Within PBE0-D3(BJ)//ωB97X-D3(BJ), the gas-phase dissociative ionization e⁻ + CF3CH=CHF → CHFCHCF2 + F⁺ + 2 e⁻ (parent molecule: (E)-1,3,3,3-tetrafluoropropene) is found to have a 0 K thermochemical threshold energy of 22.16 eV. Within DD-r²SCAN, the point defect S_{O} in alpha-Al2O3 [R-3c, #167] (net spin 1 μB at charge +3 and 0 μB at charge +2, in a metastable form at charge +2) (remark: it has rearranged away from the named sites; one charge is never the lowest (negative U); one vibration describes it poorly; other motions may carry the capture; the carrier changes its orbital on the way; such barriers missed their lab check, and real ones can be far lower) is found to have a ΔE_b for h⁺ capture (Marcus), initial charge state +2 of 0.01 eV. Within RPBE on r²SCAN+rVV10 geometries, an MFM capacitor at V = 0 (film: Pca21 Hf0.5Zr0.5O2 (111), both electrodes: Ru (0001)) (6 cation planes thick, ordered alloy, hcp Ru strained to fit the film, abrupt single-domain model, polarization counted from cubic fluorite, with 1/4 O removed for each outermost cation at its top interface, polarized away from the top interface) (remark: not checked against measurements) is found to have a change in electron barrier height at the top interface relative to the stoichiometric interface of -0.14 eV. Within HSE06-D3(BJ)//r²SCAN+rVV10, the reaction O-[C3H9Si]* + Ru(EtCp)2 → O-Ru(EtCp)* + [C3H9Si]EtCp (Ru(EtCp)2 = bis(ethylcyclopentadienyl)ruthenium) at a full inhibitor layer of (dimethylamino)trimethylsilane (bound by SiMe3(NMe2) + H* → SiC3H9* + C2H7N; 2.5 per nm²), less one molecule per cell, on (101)-oriented α-cristobalite SiO2 with single ≡Si–OH groups at a surface concentration of 4.9 nm⁻² (1.63 nm² cell) (remark: not checked against measurements; the separated products may be too high) is found to have an overall energy change of reaction from isolated reactants to isolated products of 3.47 eV. Within PBE0-D3(BJ)/SMD//B3LYP-D4, the aqueous cleavage of the Ge-Ge bond of Ge(OGeH3)3-GeH3 (a cluster model of germanium under its native oxide) by OH⁻ (3 further explicit waters, etchant at 1 mol/L, associative path) (remark: this method missed its lab check; ωB97M-V's barriers for Ge and SiGe are far above those from measured etch rates) is found to have a Gibbs free energy of activation ΔG‡ at 25 °C for the greatest climb from the reactants or any previously reached minimum of 78.4 kJ mol⁻¹ and a base-10 logarithm of the per-bond Eyring rate in s⁻¹ at 25 °C and an etchant concentration of 1 mol L⁻¹ of -0.9. the reaction Ru(cymene)* + O* → Ru* + cyclo[C(CH(CH3)2)CH(O)CHC(CH3)CHCH]* on Ru(0001) (cymene: p-cymene) was studied in RPBE//rev-vdW-DF2 (remark: this method puts whole depositions too far uphill), where its ΔE_rxn (species adsorbed separately) equals 2.15 eV. monoclinic (P21/c) Hf0.5Zr0.5O2 with Te on 6.25% of the cation sites (stress-free, one quasi-random Hf15Zr15Te2O64 cell) was studied in DFT (r2SCAN), where its ⟨ε^S⟩, static relative permittivity equals 19.9, its minimum principal value of the static relative permittivity tensor at fixed strain equals 16.9, its intermediate principal value of the clamped static dielectric tensor equals 21.0 and its maximum principal value of the clamped static dielectric tensor (constant strain) equals 21.7. Within transition-state theory on r²SCAN+rVV10, the reaction AsH3(g) → AsH2* + H* (dissociative adsorption) at the two atoms of one dimer (bare Ge and bare Ge) on clean Si0.75Ge0.25(001)-(2×1) at the in-plane lattice constant of Si (−1.0% strain) (2.36 nm² cell) (remark: this method missed its lab check on barriers; one random arrangement of the alloy) is found to have a log10(rate/s⁻¹) per free site from the gas at 1 Torr, 400 °C of 3.0, a log10(rate/s⁻¹) per free site from the gas at 1 Torr, 600 °C of 2.9, a log10(rate/s⁻¹) per free site from the gas at 1 Torr, 800 °C of 2.9 and a log10(rate/s⁻¹) per free site from the gas at 1 Torr, 1000 °C of 2.9. the gas-phase DEA pathway of MnI(CO)2 with MnI(CO)⁻ as the ionic fragment and CO as the neutral fragment was studied in r²SCAN-D4//ωB97X-D3(BJ) (remark: not checked against measurements), where its 0 K thermochemical threshold energy equals -0.72 eV. The C_{i}–O_{i} pair in 4H-SiC (4H polytype, charge -1, spin 1/2, about Cs symmetry, nucleus: O with 1 C at 1.42 Å and 3 Si at 1.93 to 1.94 Å, part of the defect, 2.22 Å from the atom with the most spin) was studied in hybrid DFT (HSE06), where its smallest-magnitude principal value of the ¹⁷O hyperfine tensor equals -0.02 MHz, its ¹⁷O A-tensor eigenvalue of intermediate magnitude equals 2.45 MHz, its ¹⁷O A-tensor eigenvalue of largest magnitude equals 3.40 MHz and its core spin-polarisation contribution to A_iso(¹⁷O) equals 0.35 MHz. a perovskite SrTiO3 supercell of 8 formula units with 1 Ti replaced by Y and another 1 by Ta (lowest arrangement found, stress-free, space group P1) was studied in DFT (LDA) (remark: not checked against measurements), where its calculated VBM–CBM gap equals 2.1 eV. Within hybrid DFT (HSE06), an As atom (bonded to 1 Ga at 2.48 Å and 3 In at 2.62 to 2.63 Å; 0.8 Å into the In0.5Ga0.5As from the interface) in a stack of pseudomorphic In0.5Ga0.5As/InP(001) (remark: one small model of the interface; the alloy is an ordered stand-in) is found to have a q_IAO(As) in the ground state of -0.22 e. The reaction Hf(NMe2)4 → Hf(NMe2)3* + NMe2* (Hf(NMe2)4 = tetrakis(dimethylamido)hafnium) at a full inhibitor layer of C6H6 (bound by C6H6 → C6H5* + ½ H2; 2.7 per nm²) on clean (110) surface of tungsten (1.48 nm² cell) was studied in rev-vdW-DF2//r²SCAN+rVV10 (remark: not checked against measurements; from a constrained structure, not a true saddle; the inhibitors move aside, over an unknown barrier), where its energy of the transition state with respect to the separated reactants equals 2.22 eV, its reaction barrier from the adsorbed state equals 3.01 eV and its change in transition-state energy due to the inhibitor (inhibited − uninhibited, most favorable site on each) equals 5.22 eV. V_O–F complex near the a-HfO2/a-InGaZn4O7 interface (2.7 Å into the amorphous InGaZn4O7 from interface 1) was studied in DFT (r2SCAN) (remark: one site in one model; not checked against measurements), where its E_bind of F (isolated-atom reference, positive = stable against loss of the atom), same charge +1 with and without the atom equals 5.84 eV. Within DFT (PBEsol), polar orthorhombic (Pca21) ZrO2 ((111) film at +3% biaxial strain, single domain, axis 1 the long one and 3 along the polarization as counted from fluorite) (remark: not checked against measurements) is found to have a piezoelectric modulus e33 of -1.98 C/m², a piezoelectric modulus e31 of -3.41 C/m², a piezoelectric modulus e32 of -2.62 C/m², a piezoelectric modulus e15 of -0.47 C/m² and a piezoelectric modulus e24 of 0.92 C/m². an unsupported ultrathin film of alpha-phase Al2O3 (corundum, R-3c) consisting of 8 cation layers parallel to (10-10) (indexed on a 4.8 × 4.8 × 13.0 Å cell, 2×1 cell, bare, doped with 2 Mg for Al and 1 O vacancy per 123 Å² cell, dopants in the second cation layer) was studied in r²SCAN+rVV10 (remark: this method missed its lab check; includes a move of the O vacancy to the surface), where its segregation energy from the film's middle (negative if favorable) equals -0.423 eV per Mg. An H atom (of a hydroxyl; nearest O at 0.985 and 1.75 Å; its O has In at 2.13 Å (which has 5 O), In at 2.17 Å (6 O)) at an O vacancy holding two H (charge 0; as one H on metal and a hydroxyl; the missing O was bonded to 3 In; nearest metals In at 2.0 Å, In at 2.1 Å, In at 2.3 Å, Zn at 3.0 Å and Zn at 3.2 Å) in glassy InGaZnO4 was studied in DFT (r2SCAN) (remark: such values missed their lab check, which had only other elements; a learned potential made the glass; it may ionize in a larger cell; includes a lasting rearrangement of the glass), where its quadrupolar coupling C_Q(²H) equals 0.228 MHz and its EFG tensor asymmetry equals 0.03. The point defect Y_{i} in c-Si (in its lowest form at each charge) was studied in hybrid DFT (HSE06) (remark: the spin is unsure), where its (+1/0) charge transition level above the VBM at -1.5% hydrostatic volume change equals 0.905 eV, its (+1/0) charge transition level above the VBM at +1.5% hydrostatic volume change equals 0.955 eV, its charge transition level ε(+1/0) relative to the VBM at -2% biaxial strain in the (001) plane, most favorable defect orientation equals 0.869 eV, its ε(+1/0) − E_VBM for the lowest-energy orientation under [110] uniaxial stress at -1% strain equals 0.852 eV and its ε(+1/0) − E_VBM for the lowest-energy orientation under [110] uniaxial stress at +1% strain equals 0.915 eV. BMe3 adsorbed on hydroxylated monoclinic HfO2(-111), with 2.3 terminal OH and 2.3 bridging OH per nm² (coverage 0.76 per nm², intact) was studied in r²SCAN+rVV10, where its distortion energy of the surface on adsorption equals 0.38 eV, its E(adsorbate in adsorbed geometry) − E(relaxed free adsorbate) equals 0.90 eV, its adsorbate-surface interaction energy relative to the deformed fragments equals -2.22 eV and its dispersion component of the adsorption energy from the nonlocal correlation functional equals -0.35 eV. Within PBEsol (partly with r²SCAN force constants) + T-matrix and Boltzmann transport, the point defect As_{N} in wurtzite GaN (charge +1, 1 unpaired electron, no free-carrier scattering, 1e20 defects/cm³, averaged over directions) (remark: the same calculation in r2SCAN missed its lab check on dopants that give free carriers; the defect's scattering is probably a little low; leaves out scattering by the defect's spin or reorientation; rough, as its electronic state depends on the k-points; sensitive to a small gap between the defect's levels) is found to have a reduction in lattice thermal conductivity at 300 K of 60 % and a 1/κ_defective − 1/κ_pristine at 300 K of 6.8 m K/kW. Within DFT (r2SCAN), orthorhombic Y5Ge4 [Cmce, #64] (axes b < c < a) is found to have a unit-cell edge length a of 14.752 angstrom, a b lattice parameter of 7.705 angstrom and a lattice parameter c of 7.716 angstrom. Within HISS, F on O's site in amorphous In-Ga-Zn oxide (In:Ga:Zn = 1:1:2) (mean over sites) (remark: a learned potential made the glass; not checked against measurements; some of its traps are shallow in r2SCAN, and may ionise in a larger cell) is found to have a (1+/1-) CTL below the CBM of -0.31 eV. the Σ13 (320)[001] symmetric tilt grain boundary in rutile SnO2 was studied in DFT (r2SCAN) (remark: not checked against measurements; may depend on the cell's size), where its work of separation relative to the crystal's relaxed free surfaces equals 2.03 J/m^2. Within PBE0-D3(BJ)/SMD//B3LYP-D4 with no outer waters, the aqueous conversion of [YCl2(OH)(H2O)4] (pentagonal bipyramidal, singlet) to [YCl2(OH)(H2O)5] (dodecahedral, singlet) (balanced by liquid water) (remark: not checked against measurements) is found to have a standard Gibbs free energy change at 25 °C of 8.5 kJ mol⁻¹.